compound, case, theory, remark, result
vacuum-separated HfO2 (110) slab containing 6 cation planes and constructed from the tetragonal structure (space group P42/nmc), "indices in the a, b, c = 3.6, 3.6, 5.2 Å setting, adsorbate-free, no symmetry breaking allowed", HSE06 on r²SCAN+rVV10 geometries, not checked against measurements; keeps its phase only while its symmetry is held, surface energy γ (mean of both faces) 1.9 J/m^2; total energy relative to the bulk m-phase (P21/c) 658.4 meV per cation; magnitude of the vacuum-level step across the film 0.00 eV
a free-standing (010) film of 8 cation layers cut from antipolar orthorhombic (Pbca) Hf0.5Zr0.5O2, "indexed on a 10.0 × 5.2 × 5.1 Å cell, Hf and Zr in alternate planes, bare", r²SCAN on r²SCAN+rVV10 geometries, not checked against measurements, "surface energy γ (mean of both faces) 1.8 J/m^2; total energy relative to the bulk m-phase (P21/c) 402.0 meV per cation; bulk energy difference ΔE, parent phase minus monoclinic (P21/c) phase 40.9 meV per cation; magnitude of the vacuum-level step across the film 0.98 eV"
a free-standing (-111) film of 8 cation layers cut from monoclinic (P21/c) ZrO2, "in-plane lattice relaxed, with areas as cut, bare", r²SCAN on r²SCAN+rVV10 geometries, not checked against measurements, surface energy γ (mean of both faces) 1.1 J/m^2; total energy relative to the bulk m-phase (P21/c) 196.2 meV per cation; magnitude of the vacuum-level step across the film 0.00 eV